Formula, Symmetry, Case, Method, Remark, Isotropic hyperfine coupling constant of ⁶⁷Zn [MHz], Axial hyperfine parameter b(⁶⁷Zn) (where A∥ = a + 2b) [MHz]
wurtzite ZnO, P63mc, "N on O's site next to a vacancy of O, charge 0, spin 1/2, about Cs symmetry, nucleus: Zn with 3 O at 1.93 to 1.98 Å, 3.37 Å from the atom with the most spin", hybrid DFT (HSE06), this charge is never the stable one; the isotropic part lacks core polarization, 60.4, 4.72
InGaZnO4, P2/m, "Ga on Zn's site next to a vacancy of Zn, Ga and Zn ordered in rows, charge 0, spin 1/2, about Cs symmetry, nucleus: Zn with 4 O at 1.96 to 2.02 Å, 4.38 Å from the atom with the most spin", hybrid DFT (HSE06), this charge is never the stable one; the isotropic part lacks core polarization, -2.10, 0.32